{"compound": "Sc₇ZrMo₁₂O₄₈", "space_group": "P1", "method": "r2SCAN meta-GGA", "volume [Å³ per atom]": 18.3}
{"compound": "Bi5Nb3O15", "space_group": "Pnc2", "method": "HSE06 hybrid DFT", "theoretical band gap [eV]": 2.56}
{"compound": "Ag₁₆Mg₇CdGe₈O₃₂", "space_group": "I-4", "method": "HSE06 hybrid DFT", "theoretical band gap [eV]": 1.81}
{"compound": "Ga₂Al₄O₉", "space_group": "P-3c1", "system": "lithium interstitial", "method": "the study of a defect (r²SCAN, against HSE06's band edges, with one trapped carrier's self-interaction removed)", "defect's formation energy in mid-gap, under the growth that favours it [eV]": 1.49, "interstitial's formation energy in mid-gap, from its element [eV]": -0.85}